Computed values

| formula | space group | system | functional | nearest-neighbour K–O distance, charge state +1 [angstrom] | displacement of K from the lattice site in charge state +1 [angstrom] | nearest-neighbour K–O distance, charge state 0 [angstrom] | displacement of K from the lattice site in charge state 0 [angstrom] | nearest-neighbour K–O distance, charge state -1 [angstrom] | displacement of K from the lattice site in charge state -1 [angstrom] |
|---|---|---|---|---|---|---|---|---|---|
| MgZnO2 | Pmc21 | K on Mg's site, an ordered alloy | HSE06 | 2.37 | 0.18 | 2.39 | 0.19 | 2.40 | 0.17 |